Simulation summary

H-terminated Ge(110) (one H per surface Ge atom), etch step (*Ge)(*GeH)2GeH + HF(g) + NH3(g) → (*Ge)(*GeH)2GeF + H2(g) + NH3(g) (HF replacing H, with NH3 as the proton's relay), cell area 1.36 nm²
functional: r2SCAN+rVV10
remark: not checked against measurements
ΔE_ads of the co-adsorbed reactant pair (negative if favorable): -0.90 eV
energy of reaction for infinitely separated reactants and products: -0.42 eV
reaction energy before product desorption (relative to isolated reactants): -0.74 eV
ΔE for desorbing both volatile reaction products: 0.33 eV

4H-silicon carbide, B_i defect, total magnetic moment 0 μB for q = +1 and 1 μB for q = 0, metastable configuration at q = +1
functional: HISS
remark: one charge is never the lowest (negative U); such values missed their lab check
emission FWHM at 0 K for electron capture in charge state +1: 0.40 eV
full width at half maximum of the emission band at 0 K for hole capture at charge 0: 0.47 eV

Au_6/h-BN monolayer, most stable isomer lying flat on the surface
functional: r2SCAN+rVV10
minimum Au–Au distance within the cluster: 2.60 Å
d_min(B_surf): 3.07 Å
net Bader charge of the cluster: -0.01 e
sum of the Hirshfeld spin moments of the cluster atoms: 0.0 μB
cluster–substrate binding energy excluding the relaxation of the detached cluster (positive = bound): 1.25 eV

ruthenium (P63/mmc), free-standing 0.94 nm diameter [2-1-10] nanowire, 14-atom repeat unit
functional: PBEsol on rescaled r2SCAN geometries
remark: functionals differ widely on its moments; its moments gain little, and may vanish with more k-points
N(EF): 1.61 states/(eV atom)

gaseous GaMe3(OMe2), name: (dimethyl ether)trimethylgallium
functional: ωB97X-D3(BJ)
energy of zero-point vibrations: 5.170 eV

diamond cubic silicon, O_i-Au_Si pair, charge 0, Cs symmetry, local vibrational mode: the 2nd highest of 2, mostly of atoms other than the defect's O
functional: r2SCAN meta-GGA
change in harmonic vibrational frequency upon ¹⁸O labeling of the ¹⁶O atom of the defect: -1.3 cm⁻¹

the reactant complex of the gas-phase protolysis MoOF4 + HCOOH → MoO(HCOO)F3 + HF, singlet
functional: ωB97M-V//ωB97X-D3(BJ)
remark: not checked against measurements
enthalpy at 298 K with respect to the infinitely separated reactants: -77.2 kJ mol⁻¹

amorphous oxide with a metal composition of In:Ga:Zn = 2:1:1, In atom (neighbours O at 1.97, 2.04, 2.07 and 2.23 Å; nearest metal In at 3.16 Å; 2.47 Å from the defect) at an O vacancy (charge +2; the missing O was bonded to 2 In and 1 Zn; nearest metals In at 2.5 Å, In at 2.5 Å, Zn at 2.6 Å, Ga at 2.7 Å and Ga at 3.4 Å)
functional: HSE06 on r2SCAN geometries
remark: such values missed their lab check, which had only other elements; a learned potential made the glass
¹¹⁵In nuclear quadrupole coupling constant (C_Q): 492 MHz
ηQ: 0.89

O vacancy near the interface of HfO2/SiO2 on Si(001), in amorphous HfO2, 3.5 Å from the first SiO2/HfO2 interface (interface 2), site coordinated by 3 Hf
functional: HSE06 hybrid DFT
remark: one site in one model
total spin magnetization in charge state 0: 0.00 μB
smallest Hf-Hf interatomic distance across the vacant site (charge state 0): 3.14 Å

acetic acid adsorbed on chlorinated monoclinic HfO2(-111), with 2.3 terminal Cl and 6.9 bridging Cl per nm², coverage 0.76 × 10¹⁴ cm⁻², molecular state
functional: RPA@PBEsol//r2SCAN+rVV10
remark: not checked against measurements
energy of adsorption, negative when adsorption is favorable: -0.53 eV

anatase TiO2:La,H (1 La replacing Ti, 1 interstitial H, 16-formula-unit cell), stress-free Pm cell, most stable ordering found, in the frame of the ideal anatase cell with a ≤ b
functional: r2SCAN+rVV10
remark: this method missed its lab check
soft TO mode frequency for E ∥ a: 258 cm⁻¹
frequency of the soft mode polarized along b: 246 cm⁻¹
soft-mode wavenumber along c: 321 cm⁻¹
soft-mode fraction of the ionic dielectric constant along a: 0.19
soft-mode share of the b-axis lattice permittivity: 0.30
proportion of the ionic dielectric response along c arising from the soft phonon: 0.13

the Σ7 (321)[-111] symmetric tilt grain boundary in fcc Au
functional: DFT (PBEsol)
remark: not checked against measurements
work of separation: 1.93 J m-2

a 6-atom Al cluster on Cu(111), unreacted with the surface
functional: r2SCAN+rVV10
remark: this method missed its lab check; a larger cell may hold a lower, longer shape
energy of the heaped or upright form less the flat-lying form: 1.12 eV

adsorbed HI on Si-terminated TaSi2(10-12)
functional: r2SCAN+rVV10//rev-vdW-DF2
remark: the same calculation in rev-vdW-DF2 missed its lab check on binding energies
G_ads (harmonic), 10 Pa, 200 °C: 0.71 eV
G_ads (harmonic), 10 Pa, 300 °C: 0.93 eV
G_ads (harmonic), 10 Pa, 400 °C: 1.14 eV

amorphous SiO2 with 4.1 OH per nm², reaction [C4H10O2Si]H* + HfCp(NMe2)3 → [C4H10O2Si]Hf(C5H5)(NMe2)2* + HNMe2 (HfCp(NMe2)3 = (cyclopentadienyl)tris(dimethylamido)hafnium) at a full inhibitor layer of butyltrihydroxysilane (bound by Si(nBu)(OH)3 + H* → SiC4H11O2* + H2O; 2.8 per nm²), 1.45 nm² cell, gas at 10 Pa
functional: transition-state theory on optB88-vdW//r2SCAN+rVV10
remark: not checked against measurements; from a constrained structure, not a true saddle; one patch of a glass that a learned potential made; the slab has a lower form; the true top may be higher; with estimated vibrations
Arrhenius activation energy of the surface reaction starting from the adsorbed state at 250 °C: 0.70 eV
log10 of the forward rate constant from the adsorbed state (s⁻¹) at 250 °C: 3.5
log10 of the reverse rate constant in s⁻¹ at 250 °C: -0.1
log10 γ (γ = reaction probability per collision) at 250 °C: -3.9

gallium nitride (P63mc), Sn on Ga's site at the threading mixed (a+c) dislocation, b = (1/3)⟨11-23⟩, u = [0001], gliding on (1-100), lowest-energy core of those found, linear defect density 1/(10.4 Å)
functional: HSE06 on r2SCAN geometries
remark: the same calculation in r2SCAN missed its lab check in Si; may not be converged with the cell's size
binding energy to the dislocation in charge state +1 (positive = attractive): 0.90 eV

pseudomorphic Co on Au(100)
functional: RPBE
remark: the same calculation in r2SCAN+rVV10 missed its lab check on wetting
wetting energy per atom for monolayer 1 (relative to unstrained bulk metal, negative if wetting is favorable): 1.23 eV
differential formation energy per atom of monolayer 2 (reference: unstrained bulk metal): -0.15 eV
differential formation energy per atom of monolayer 3 (reference: unstrained bulk metal): 0.22 eV
change in surface energy on adding the first monolayer, relative to the bulk metal: 2.23 J m-2
monolayer binding energy per adatom, relative to atoms in vacuum, for the first ML (> 0 if bound): 3.13 eV
energy change per atom on swapping the first monolayer with the substrate's outermost layer: -0.78 eV

a free-standing (001) film of 6 cation layers cut from polar orthorhombic (Pca21) ZrO2, polar axis c, 1×2 cell, with 2 × (OH⁻ added on the positive face and H⁺ added on the negative face), doped with 1 Ge for Zr per 53 Å² cell, dopants in the outermost cation layer at the polarization's negative face
functional: LDA on r2SCAN+rVV10 geometries
remark: the same calculation in r2SCAN+rVV10 missed its lab check
segregation energy from the film's middle (negative if favorable): -1.493 eV per Ge

Al2O3 on a 4H-SiC(0001) substrate, model's 5 O atoms bonded to four Al in the amorphous Al2O3 in a stack
functional: PBEsol on HSE06 geometries
remark: atoms' shifts narrowly missed their lab check; one small model of the interface
mean initial-state O 1s core-level shift (CLS), referenced to the average BE inside the a-Al2O3: 0.05 eV
minimum initial-state O 1s core-level shift relative to the mean line inside the amorphous Al2O3: -0.19 eV
upper end of the range of initial-state O 1s binding-energy shifts from the average line inside the a-Al2O3: 0.19 eV

BaSnO3 perovskite, (110) film at -2% biaxial strain, space group Imma, pseudocubic axes a ≤ b
functional: DFT-LDA
remark: the same calculation in r2SCAN+rVV10 missed its lab check; functionals give different space groups; r2SCAN+rVV10 missed a lab check of how strain shifts anatase's soft mode
soft TO mode frequency for E ∥ a: 137 cm⁻¹
frequency of the soft mode polarized along b: 137 cm⁻¹
soft-mode wavenumber along c: 141 cm⁻¹
soft-mode fraction of the ionic dielectric constant along a: 0.12
soft-mode share of the b-axis lattice permittivity: 0.12
proportion of the ionic dielectric response along c arising from the soft phonon: 0.27

vanadium disilicide (P6222), randomly placed Si vacancies, Si-site fraction 9%, overall site fraction 5.8/100
functional: r2SCAN on PBEsol geometries
approx. V share of PDOS(EF): 92 %
approx. Si share of PDOS(EF): 8 %

CrB-type strontium monogermanide (Cmcm), r2SCAN-relaxed structure, c < a < b
functional: r2SCAN + spin-orbit coupling
Sharvin conductance per unit area through the (001) plane: 0.239 ×10¹⁵ S/m²
Sharvin conductance per unit area through the (100) plane: 0.168 ×10¹⁵ S/m²
Sharvin conductance per unit area through the (010) plane: 0.0988 ×10¹⁵ S/m²
Sharvin conductance per unit area through the (110) plane: 0.164 ×10¹⁵ S/m²
Sharvin conductance per unit area through the (101) plane: 0.219 ×10¹⁵ S/m²
Sharvin conductance per unit area through the (011) plane: 0.228 ×10¹⁵ S/m²

reaction 2 ZnCl2(s) = Zn2Cl4(g), layered solid with P42/nmc symmetry and 2 formula units per primitive unit cell
functional: r2SCAN-D4//rev-vdW-DF2
remark: the same calculation in rev-vdW-DF2 missed its lab check on differences between like compounds
static-lattice sublimation energy: 207.0 kJ mol⁻¹
subl. enthalpy (298 K): 202.0 kJ mol⁻¹

a free-standing (110) film of 4 cation layers cut from rutile (P42/mnm) TiO2, 2×1 cell, with 1 H2O taken up on each face per 38 Å² cell
functional: HSE06 on r2SCAN+rVV10 geometries
remark: not checked against measurements; sensitive to the arrangement of H
abs(E_vac(top face) − E_vac(bottom face)): 0.01 eV
IP − IP_bare (each from the bulk valence band edge and averaged over both faces): -1.14 eV